compound; space group; functional; p-type doping limit above the VBM [eV]; upper limit of the Fermi level under n-type doping, measured down from the CBM [eV]
ZnGeTeO6; P42nm; the study of doping limits (r²SCAN, against HSE06's band edges); 1.68; -0.22
monoclinic ZnInGaO4; P2_1/m, No. 11; the study of doping limits (r²SCAN, against HSE06's band edges); 1.75; -0.40
orthorhombic CaZr2O5; Cmcm, No. 63; the study of doping limits (r²SCAN, against HSE06's band edges); 2.24; 0.49
tetragonal AgCd2AlTe4; I-4, No. 82; the study of doping limits (r²SCAN+rVV10, against HSE06's band edges); 0.37; 0.644